formula; symmetry; system; theory; result
Y2KS3; P-3m1; -; r²SCAN; "reflectance contrast between polarisations at 633 nm 41 points; average interband ε_2 from 800 to 2500 nm 1.1; volume-normalized absorption cross-section of a small spherical particle in water, averaged over λ = 700–1350 nm 19.9 μm² per μm³; volume-normalized absorption cross-section of a small spherical particle in water, averaged over λ = 400–700 nm 11.8 μm² per μm³"
SrHf3S6; C2/m; (130) surface; r²SCAN+rVV10; specific surface energy 0.79 J m-2
germanium(II) oxide(100) surface; P212121; -; r²SCAN; specific surface energy 0.38 J m-2
Ga3Si6P3N16; P1; -; r²SCAN; "volumetric mass density 3.84 g cm⁻³; E_hull (compound itself excluded from the hull) 48 meV atom⁻¹; E_coh 5.32 eV/atom"
CoBO3; R-3c; -; r²SCAN; "volumetric mass density 5.01 g cm⁻³; E_hull (compound itself excluded from the hull) 42 meV atom⁻¹; E_coh 5.78 eV/atom"
CdAsP; Pna21; -; r²SCAN+rVV10; average volume per atom 24.9 Å³/atom
Si2B2O7; Pmn21; (010) surface; r²SCAN; specific surface energy 0.16 J m-2
Hg2AgPd5(001) surface; P4/mmm; -; r²SCAN; E_vac − E_F 4.45 eV
copper(II) molybdate; P-1; -; r²SCAN+U; "rigidity modulus 34 GPa; elastic modulus (E) 91 GPa"
Ac2Si2O7; P-1; temperature: 300; Boltzmann equation in PET-MAD, on a structure that the potential relaxed and DFT didn't; "direction-averaged lattice thermal conductivity at 300 K from the phonon BTE with a machine-learning interatomic potential 1.19 W/m-K; BTE-calculated κ_latt in the direction of easiest heat flow at 300 K (ML interatomic potential) 1.35 W/m-K; lattice contribution to the thermal conductivity at 300 K, minimized over direction (Boltzmann equation, ML interatomic potential) 0.97 W/m-K; ratio of κ_L along the most conductive direction to that along the least conductive at 300 K (Boltzmann transport, ML interatomic potential) 1.39; isotopically pure mean κ_L at 300 K (MLIP, BTE) 1.20 W/m-K; mean relative phonon linewidth at 300 K (BTE, machine-learning potential) 2.70 %"
Mg2LaLi; Fm-3m; -; r²SCAN; "rigidity modulus 13 GPa; elastic modulus (E) 34 GPa"
WNb12O33; C2; -; HSE06; average volume per atom 13.7 Å³/atom
ordered Hf1.5Zr1.5N4; Pmmn; -; HSE06; formation enthalpy -1.68 eV/atom
BeIrB; Pnma; -; r²SCAN; "reflectivity at 58.4 nm (TDDFT) 29.3 %; reflectivity at 30.4 nm (TDDFT) 1.3 %; attenuation length at a wavelength of 58.4 nm from time-dependent DFT 6.4 nm; attenuation length at a wavelength of 30.4 nm from time-dependent DFT 19.3 nm"
molybdenum dioxydifluoride(01-12) surface; R3c; -; r²SCAN; specific surface energy 0.22 J m-2
BeSrI4; Pnma; -; r²SCAN; formation enthalpy -1.27 eV/atom